First-principles data

Ba<sub>2</sub>Ag<sub>2</sub>PbBi<sub>2</sub>Te<sub>4</sub> (space group R-3m, no. 166); r²SCANh; formation energy per atom: -0.9 eV per atom
holmium gallium bromide HoGaBr<sub>6</sub> (space group P2/c, no. 13), without spin polarization; r²SCAN+rVV10; formation energy per atom: -1.4 eV per atom
manganese zirconium nitride MnZr<sub>3</sub>N<sub>5</sub> (space group C2/m, no. 12); r2SCAN; formation energy per atom: -1.4 eV per atom
Cu-Ag-In compound Cu<sub>2</sub>AgIn<sub>3</sub> (space group Cm, no. 8); r2SCAN; formation energy per atom: 0.0 eV per atom
ZrB3 (space group P-3m1); r2SCAN; formation energy per atom: -0.7 eV per atom
yttrium molybdenum nitride YMo<sub>4</sub>N<sub>5</sub> (space group C2/m, no. 12); r2SCAN; formation energy per atom: -0.6 eV per atom
Cs<sub>12</sub>Ba<sub>6</sub>MnMo<sub>11</sub>O<sub>48</sub> (space group P1, no. 1); r²SCAN+U; formation energy per atom: -2.4 eV per atom
zinc tantalum nitride ZnTa<sub>2</sub>N<sub>4</sub> (space group P4<sub>1</sub>2<sub>1</sub>2, no. 92); r2SCAN; formation energy per atom: -1.0 eV per atom
zirconium silver silicide ZrAg<sub>3</sub>Si (space group Cmcm, no. 63), without spin polarization; r2SCAN; formation energy per atom: -0.2 eV per atom
Nb-Pd-Zn compound NbPdZn<sub>2</sub> (space group P4/nmm, no. 129); r2SCAN; formation energy per atom: -0.3 eV per atom
magnesium metagermanate (MgGeO<sub>3</sub>) (space group C2/m, no. 12); r2SCAN; formation energy per atom: -2.2 eV per atom; vs observed: MgGeO3 (phase not stated): formation enthalpy -1208.3 kJ/mol (298 K)
Fe2Rh3Si (space group C2/m); r2SCAN; formation energy per atom: -0.5 eV per atom
ruthenium gold phosphide RuAu<sub>3</sub>P<sub>3</sub> (space group Pm, no. 6); r²SCAN+rVV10; formation energy per atom: -0.3 eV per atom
cobalt iron ruthenium sulfide Co<sub>2</sub>FeRuS<sub>5</sub> (space group R3m, no. 160), without spin polarization; r²SCAN+rVV10; formation energy per atom: -0.4 eV per atom
ruthenium niobium oxide RuNbO<sub>5</sub> (space group Cc, no. 9); r²SCAN+rVV10; formation energy per atom: -2.0 eV per atom
lanthanum gallium oxide LaGa<sub>3</sub>O<sub>3</sub> (space group P-3m1, no. 164); r2SCAN; formation energy per atom: -1.7 eV per atom
YMgCH (space group Pnma); r²SCAN+rVV10; formation energy per atom: -0.2 eV per atom
Zn4Fe11O20 (space group I41/a); r²SCAN+U; formation energy per atom: -1.7 eV per atom
Hf3TiN5 (space group C2/m); r2SCAN; formation energy per atom: -1.9 eV per atom
B3O3N (space group R32); r2SCAN; formation energy per atom: -2.1 eV per atom
iridium vanadium oxide IrV<sub>2</sub>O<sub>6</sub> (space group Cmmm, no. 65); r2SCAN; formation energy per atom: -2.0 eV per atom
GeSiS (space group C222, no. 21); r²SCAN+rVV10; formation energy per atom: -0.3 eV per atom
Ba-Mg-Sn compound BaMg<sub>2</sub>Sn (space group Cmcm, no. 63); r2SCAN; formation energy per atom: -0.4 eV per atom
AlPO4 (space group Cm); r2SCAN; formation energy per atom: -1.8 eV per atom; vs observed: AlPO4 (phase not stated): formation enthalpy -1733.8 kJ/mol, or -2.9949 eV/atom (single crystal, 298 K)
indium aluminum niobium selenide InAlNbSe<sub>5</sub> (space group C2, no. 5); r²SCAN+rVV10; formation energy per atom: -0.9 eV per atom
CrFe3As3 (space group P63/mmc); r²SCAN+rVV10; formation energy per atom: -0.1 eV per atom
CuMoTe<sub>2</sub>S<sub>6</sub> (space group P1, no. 1); r²SCAN+rVV10; formation energy per atom: -0.3 eV per atom
lanthanum molybdenum arsenide La<sub>3</sub>MoAs<sub>5</sub> (space group P1, no. 1); r²SCAN+rVV10; formation energy per atom: -1.2 eV per atom
Cu4Si3 (space group P-4m2); r2SCAN; formation energy per atom: 0.0 eV per atom
thallium actinium telluride TlAcTe<sub>2</sub> (space group Fm-3m, no. 225); r²SCAN+rVV10; formation energy per atom: -1.3 eV per atom
nickel tin nitride Ni<sub>3</sub>SnN (space group Pm-3m, no. 221); r2SCAN; formation energy per atom: 0.0 eV per atom
FeAl (space group Imma); revTPSS; formation energy per atom: -0.3 eV per atom; vs observed: FeAl (Pm-3m): formation enthalpy -51.04 kJ/mol (298 K)